First-principles data

## cubic ruthenium monoaluminide (RuAl) (Pm$\bar{3}$m), solute Os atoms, chemical potentials bounded by the elemental phases or spontaneous vacancy formation, competing compounds not considered
r²SCAN results
remark: this method missed its lab check; this route is in doubt
activation energy for Al-vacancy-mediated diffusion at equilibrium under Ru-rich conditions, referenced to the most stable site: 6.19 eV
Al-rich equilibrium activation enthalpy of diffusion via V_Al, with its most stable site as the zero of energy: 10.46 eV